Compound	Symmetry	Method	Result
Ca3SiO4Cl2	P21/c	r2SCAN	hole eff. mass (c direction) 1.3 m0; effective mass of holes in the b direction 4.7 m0
LiMoO2(PO4)	P21/c, No. 14	r2SCAN	mh* (8° from a) 4.2 m0; hole mass 8° off the ab-plane normal 9.4 m0; effective mass of holes in the b direction 17 m0
Zn2SnO4	Cmmm, No. 65	r2SCAN	effective mass of holes in the a direction 0.96 m0; hole eff. mass (c direction) 14 m0; effective mass of holes in the b direction 29 m0
Na2Ag2CdCl6	C2/m	r2SCAN	hole mass 6° off the ab-plane normal 2.0 m0; effective mass of holes in the b direction 3.2 m0; mh* (6° from a) 6.2 m0
struvite-type KMgAsO4·6H2O	-	r2SCAN+rVV10	effective mass of holes in the a direction 19 m0; effective mass of holes in the b direction 26 m0; hole eff. mass (c direction) 49 m0
Cr2Ta2O11	R-3m, No. 166	r2SCAN+rVV10	hole eff. mass (ab plane) 2.3 m0; hole eff. mass (c direction) 8.4 m0
CaTiTeO6	P312, No. 149	r2SCAN	hole eff. mass (ab plane) 8.5 m0; hole eff. mass (c direction) 4.5 m0
C16H14CdN6	P21/c, No. 14	r2SCAN+rVV10	hole mass 3° off the ab-plane normal 5.1 m0; effective mass of holes in the b direction 27 m0; mh* (3° from a) 30 m0
KPuO4	C2/c	r2SCAN	m* of holes at 2° from the c-axis 7.1 m0; effective mass of holes in the b direction 9.0 m0; mh at 2° to the (100) plane normal 28 m0
Cs2AlBS4	Fddd	r2SCAN+rVV10	effective mass of holes in the a direction 1.0 m0; effective mass of holes in the b direction 1.8 m0; hole eff. mass (c direction) 21 m0
C17H8Br2O3	C2/c, No. 15	r2SCAN+rVV10	hole effective mass mh* at 12° to the [10−1] axis 2.2 m0; hole mass transverse to that direction 3.5 m0
RbLaMnWO6	P21, No. 4	r2SCAN+U	hole effective mass mh* at 13° to the [101] axis 5.0 m0; effective mass of holes in the b direction 7.2 m0; mh* (22° from a) 15 m0
Na2C2	Immm, No. 71	r2SCAN	effective mass of holes in the b direction 1.1 m0; effective mass of holes in the a direction 7.0 m0; hole eff. mass (c direction) 44 m0
Ca2B2O5	P-1, No. 2	r2SCAN	hole effective mass mh* at 7° to the [1−11] axis 2.2 m0; hole effective mass mh* at 5° to the [011] axis 4.7 m0; mh at 28° to the (100) plane normal 42 m0
NiV(PO4)2	P21/m, No. 11	r2SCAN+U	effective mass of holes in the b direction 2.9 m0
BaZn2(SeO3)2Cl2	R-3m, No. 166	r2SCAN	hole eff. mass (ab plane) 10 m0; hole eff. mass (c direction) 0.64 m0